Simulation summary

Formula; System; Theory; Remark; Result
(111)-oriented polar orthorhombic ZrO2 (space group Pca2_1) between short-circuited (0001)-oriented ruthenium electrodes; 6 cation planes thick, hcp Ru strained to fit the film, abrupt single-domain model, polarization counted from cubic fluorite, with 1 O added for each outermost cation at its top interface, at the bottom electrode; r2SCAN+rVV10; "this method missed its lab check; includes any change in the interface's bonding"; "change in the electron barrier on polarization switching (pointing away from the electrode minus toward it) -0.30 eV; effective screening length -0.044 Å"
(001)-oriented polar orthorhombic Hf0.5Zr0.5O2 (space group Pca2_1) between short-circuited (110)-oriented vanadium electrodes; 8 cation planes thick, ordered alloy, bcc V strained to fit the film, abrupt single-domain model, polarization counted from cubic fluorite; PBEsol with a finer k-mesh on r2SCAN+rVV10 geometries; "the same calculation in r2SCAN+rVV10 missed its lab check; includes any change in the interface's bonding"; change in the electron barrier on polarization switching (pointing away from the electrode minus toward it) 0.37 eV
(0001)-oriented wurtzite Al0.67Sc0.33N between short-circuited (001)-oriented VN electrodes; 8 cation planes thick, ordered alloy with zigzag chains of the rarer cation, rock-salt VN strained to fit the film, abrupt single-domain model; PBEsol on r2SCAN+rVV10 geometries; "the same calculation in r2SCAN+rVV10 missed its lab check; sensitive to spin; includes any change in the interface's bonding"; change in the electron barrier on polarization switching (pointing away from the electrode minus toward it) 0.66 eV
hexagonal wurtzite ZnO(0001) slab between the N-terminated (111) surfaces of two HfN electrodes shorted together; 8 cation planes thick, rock-salt HfN strained to fit the film, abrupt single-domain model; PBEsol on r2SCAN+rVV10 geometries; "the same calculation in r2SCAN+rVV10 missed its lab check; an electrode reconstructed; sensitive to the k-mesh; carriers spilled into the film in r2SCAN+rVV10, so barriers and fields reflect a pinned band edge, not the interface; includes any change in the interface's bonding"; change in the electron barrier on polarization switching (pointing away from the electrode minus toward it) -0.83 eV
a shorted capacitor of polar (Pca21) Hf0.5Zr0.5O2 (001) between Cr(110) electrodes; 8 cation planes thick, ordered alloy, bcc Cr strained to fit the film, abrupt single-domain model, polarization counted from cubic fluorite; RPBE on r2SCAN+rVV10 geometries; "the same calculation in r2SCAN+rVV10 missed its lab check; the electrode is strained by up to 5.4%; includes any change in the interface's bonding"; change in the electron barrier on polarization switching (pointing away from the electrode minus toward it) -0.30 eV
metal-ferroelectric-metal stack of (111)-oriented Pca2_1 Hf0.5Zr0.5O2 and Rh(111) electrodes at zero bias; 6 cation planes thick, ordered alloy, fcc Rh strained to fit the film, abrupt single-domain model, polarization counted from cubic fluorite, with 1/2 O added for each outermost cation at its top interface, at the bottom electrode; TASK on r2SCAN+rVV10 geometries; "the same calculation in r2SCAN+rVV10 missed its lab check; includes any change in the interface's bonding"; change in the electron barrier on polarization switching (pointing away from the electrode minus toward it) -0.01 eV
short-circuited capacitor of tetragonal P4mm PbZr0.5Ti0.5O3(001) with Co-terminated CoAl(001) electrodes; 17 cation planes thick, ending in PbO, ordered alloy, CsCl-type CoAl strained to fit the film, abrupt single-domain model; RPBE on r2SCAN+rVV10 geometries; "the same calculation in r2SCAN+rVV10 missed its lab check; sensitive to spin; includes any change in the interface's bonding"; change in the electron barrier on polarization switching (pointing away from the electrode minus toward it) 0.76 eV
a shorted capacitor of polar (Pca21) Hf0.5Zr0.5O2 (111) between Ir(111) electrodes; 6 cation planes thick, ordered alloy, fcc Ir strained to fit the film, abrupt single-domain model, polarization counted from cubic fluorite, with 1/2 O added and 1/2 H added for each outermost cation at its top interface, at the bottom electrode; PBEsol on r2SCAN+rVV10 geometries; "the same calculation in r2SCAN+rVV10 missed its lab check; includes any change in the interface's bonding"; change in the electron barrier on polarization switching (pointing away from the electrode minus toward it) -0.09 eV
a shorted capacitor of polar (Pca21) HfO2 (111) between Ru(0001) electrodes; 6 cation planes thick, hcp Ru strained to fit the film, abrupt single-domain model, polarization counted from cubic fluorite, with 1/2 O removed for each outermost cation at its top interface, at the bottom electrode; r2SCAN+rVV10; "this method missed its lab check; includes any change in the interface's bonding"; "change in the electron barrier on polarization switching (pointing away from the electrode minus toward it) -0.31 eV; effective screening length -0.042 Å"
a shorted capacitor of polar (Pca21) HfO2 (001) between Zr-ended ZrB2(0001) electrodes; 8 cation planes thick, AlB2-type ZrB2 strained to fit the film, abrupt single-domain model, polarization counted from cubic fluorite; PBEsol with a finer k-mesh on r2SCAN+rVV10 geometries; "the same calculation in r2SCAN+rVV10 missed its lab check; includes any change in the interface's bonding"; change in the electron barrier on polarization switching (pointing away from the electrode minus toward it) 0.61 eV
short-circuited TiN(111)/Hf0.5Zr0.5O2(001)/TiN(111) capacitor with a polar Pca2_1 film and Ti-terminated electrodes; 8 cation planes thick, ordered alloy, rock-salt TiN strained to fit the film, abrupt single-domain model, polarization counted from cubic fluorite, with Pt in place of the metal of the electrode's first plane at its top interface, at the top electrode; r2SCAN+rVV10; "this method missed its lab check; an electrode reconstructed; includes any change in the interface's bonding"; "change in the electron barrier on polarization switching (pointing away from the electrode minus toward it) -0.22 eV; effective screening length -0.020 Å"
a shorted capacitor of wurtzite Al0.86Sc0.14N (0001) between Rh(111) electrodes; 8 cation planes thick, ordered alloy with zigzag chains of the rarer cation, fcc Rh strained to fit the film, abrupt single-domain model; PBEsol with a finer k-mesh on r2SCAN+rVV10 geometries; "the same calculation in r2SCAN+rVV10 missed its lab check; includes any change in the interface's bonding"; change in the electron barrier on polarization switching (pointing away from the electrode minus toward it) -0.10 eV
wurtzite Al0.86Sc0.14N(0001) film sandwiched between two Ni(111) electrodes under short-circuit boundary conditions; 8 cation planes thick, ordered alloy with zigzag chains of the rarer cation, fcc Ni strained to fit the film, abrupt single-domain model; PBEsol with a finer k-mesh on r2SCAN+rVV10 geometries; "the same calculation in r2SCAN+rVV10 missed its lab check; includes any change in the interface's bonding"; change in the electron barrier on polarization switching (pointing away from the electrode minus toward it) -0.25 eV
wurtzite Al0.75Y0.25N(0001) film sandwiched between two Ni(111) electrodes under short-circuit boundary conditions; 8 cation planes thick, ordered alloy with zigzag chains of the rarer cation, fcc Ni strained to fit the film, abrupt single-domain model; PBEsol with a finer k-mesh on r2SCAN+rVV10 geometries; "the same calculation in r2SCAN+rVV10 missed its lab check; includes any change in the interface's bonding"; change in the electron barrier on polarization switching (pointing away from the electrode minus toward it) -0.38 eV
a shorted capacitor of polar (Pca21) ZrO2 (001) between W(110) electrodes; 8 cation planes thick, bcc W strained to fit the film, abrupt single-domain model, polarization counted from cubic fluorite, with 1/2 O added and 1/2 H added for each outermost cation at its top interface, at the top electrode; PBEsol with a finer k-mesh on r2SCAN+rVV10 geometries; "the same calculation in r2SCAN+rVV10 missed its lab check; includes any change in the interface's bonding"; change in the electron barrier on polarization switching (pointing away from the electrode minus toward it) 0.06 eV
(001)-oriented polar orthorhombic Hf0.5Zr0.5O2 (space group Pca2_1) between short-circuited (110)-oriented gold electrodes; 8 cation planes thick, ordered alloy, fcc Au strained to fit the film, abrupt single-domain model, polarization counted from cubic fluorite; r2SCAN+rVV10; "this method missed its lab check; the electrode is strained by up to 6.0%; an electrode reconstructed; includes any change in the interface's bonding"; "change in the electron barrier on polarization switching (pointing away from the electrode minus toward it) -0.09 eV; effective screening length -0.007 Å"